r2SCAN+rVV10 gives perovskite SrTiO3 with 4 Pb for Sr in 8 formula units (one quasi-random cell, stress-free) (remark: not checked against measurements) a formation energy relative to 0.5 perovskite SrTiO3 + 0.5 perovskite PbTiO3 of 18.8 meV per formula unit.